Simulation summary

amorphous InGaZnO₄ generated with a cooling rate of 270 K/ps, 24 In atoms, defect-free, quenched sample 1
functional: LAK on r2SCAN geometries
remark: such values missed their lab check, which had only other elements; a learned potential made the glass
mean absolute C_Q(¹¹⁵In) (all sites): 195 MHz
⟨abs(C_Q)⟩ of ¹¹⁵In over the 11 sites with 5 In–O bonds each: 202 MHz
⟨abs(C_Q)⟩ of ¹¹⁵In over the 12 sites with 6 In–O bonds each: 188 MHz